Computed values

optB88-vdW//rev-vdW-DF2 gives the decomposition of chemisorbed or physisorbed HCN to surface-bound CH and N on Ni/Si-terminated NiSi(111) (remark: the same calculation in rev-vdW-DF2 missed its lab check) an activation energy from the adsorbed reactant of 1.39 eV and a saddle-point energy with respect to the gaseous reactant of -0.67 eV.
rev-vdW-DF2 predicts that the loss of one H atom from adsorbed CNH to the Mo(321) surface, leaving CN* and H* (remark: this method missed its lab check) has an activation energy from the adsorbed reactant of 1.01 eV.
RPBE//rev-vdW-DF2 gives the formation of SiF2* and an adsorbed hydrogen atom from SiHF2* on silicon-terminated C49-type TiSi2(021) (Miller indices for a < c < b) (remark: the barrier may be too low, as DFT didn't follow the whole path) an activation energy from the adsorbed reactant of 0.56 eV.
rev-vdW-DF2 predicts that the loss of one H atom from adsorbed CH3C(C)NH2 to the Co(0001) surface, leaving CH2C(C)NH2* and H* (remark: this method missed its lab check; the program warned about an electronic state) has an activation energy from the adsorbed reactant of 1.04 eV.
RPBE//rev-vdW-DF2 predicts that the reaction Ir(CH3C(O)CHC(CH2)O)(acac)* → Ir(acac)* + CH3C(O)CHC(CH2)O* on Si-terminated IrSi(011) (axes b < a < c) (acac: acetylacetonate) (remark: the barrier may be too low, as DFT didn't follow the whole path; the barrier may be far too high, as the path may not begin at the reactant's lowest pose) has an activation energy from the adsorbed reactant of 0.30 eV.
RPBE//rev-vdW-DF2 gives the decomposition of chemisorbed or physisorbed Al(CH2CHCH2)Cl to surface-bound Al(CH2CHCH2) and Cl on Al/Ni-terminated NiAl(110) an activation energy from the adsorbed reactant of 0.67 eV.
optB88-vdW//rev-vdW-DF2 predicts that the reaction Ru(cyclo[C(CH2CH3)CCHCHCH])(dmpd)* → Ru(dmpd)* + cyclo[C(CH2CH3)CCHCHCH]* on Ru(10-15) (dmpd: 2,4-dimethylpentadienyl) (remark: the same calculation in rev-vdW-DF2 missed its lab check) has an activation energy from the adsorbed reactant of 0.77 eV.
rev-vdW-DF2 gives MoO2Br2* → MoO2Br* + Br* on the Si-terminated (10-11) surface of hexagonal MoSi2 (remark: this method missed its lab check) an activation energy from the adsorbed reactant of 0.05 eV and a saddle-point energy with respect to the gaseous reactant of -3.36 eV.